Computed values

Calculations on Nb2O3 in C2/c with r2SCAN yield a mean phonon frequency of 372 cm-1, a Debye temperature of the mean phonon frequency of 713 K, a widest phonon gap of 31 cm-1, a zero point energy of 69.1 meV/atom and an isochoric specific heat at 298 K of 0.404 J/(g K).
With r2SCAN, we obtain for Ca3Ga2N4 in C2/c a mean phonon frequency (Ca) of 214 cm-1, a mean phonon frequency (Ga) of 231 cm-1 and a mean phonon frequency (N) of 451 cm-1.
With r2SCAN+rVV10, we obtain for Sr2BiGaS5 in Cmc21 a mean phonon frequency (Sr) of 110 cm-1, a mean phonon frequency (Bi) of 85 cm-1, a mean phonon frequency (Ga) of 177 cm-1 and a mean phonon frequency (S) of 219 cm-1.
With r2SCAN+rVV10, we obtain for K6CdTe4 in P63mc a mean phonon frequency (K) of 103 cm-1, a mean phonon frequency (Cd) of 94 cm-1 and a mean phonon frequency (Te) of 77 cm-1.
With r2SCAN+rVV10, we obtain for Hg2SnSiAs4 in I-4 a mean phonon frequency (Hg) of 61 cm-1, a mean phonon frequency (Sn) of 132 cm-1, a mean phonon frequency (Si) of 323 cm-1 and a mean phonon frequency (As) of 172 cm-1.
Calculations on La3NbO7 in Pnma with r2SCAN yield a mean phonon frequency (La) of 134 cm-1, a mean phonon frequency (Nb) of 247 cm-1 and a mean phonon frequency (O) of 371 cm-1.
With r2SCAN+rVV10, we obtain for Bi2Hg3S2Cl8 in C2/m a mean phonon frequency (Bi) of 81 cm-1, a mean phonon frequency (Hg) of 71 cm-1, a mean phonon frequency (S) of 281 cm-1 and a mean phonon frequency (Cl) of 147 cm-1.
Calculations on BaPtV2O8 in P-3 with r2SCAN yield a mean phonon frequency (Ba) of 79 cm-1, a mean phonon frequency (Pt) of 196 cm-1, a mean phonon frequency (V) of 417 cm-1 and a mean phonon frequency (O) of 451 cm-1.
Calculations on CsFe2Se3 in Cmcm with r2SCAN+rVV10 yield a mean phonon frequency (Cs) of 56 cm-1, a mean phonon frequency (Fe) of 206 cm-1 and a mean phonon frequency (Se) of 138 cm-1.
With r2SCAN, we obtain for LaRu3B2 in P6/mmm a mean phonon frequency (La) of 93 cm-1, a mean phonon frequency (Ru) of 167 cm-1 and a mean phonon frequency (B) of 460 cm-1.
With r2SCAN, we obtain for Zn2TiO4 in P4_322 a mean phonon frequency (Zn) of 174 cm-1, a mean phonon frequency (Ti) of 291 cm-1 and a mean phonon frequency (O) of 436 cm-1.
With r2SCAN+rVV10, we obtain for Ag2ZnSnTe4 in I-42m a mean phonon frequency of 107 cm-1, a Debye temperature of the mean phonon frequency of 204 K, a widest phonon gap of 0 cm-1, a zero point energy of 19.8 meV/atom and an isochoric specific heat at 298 K of 0.213 J/(g K).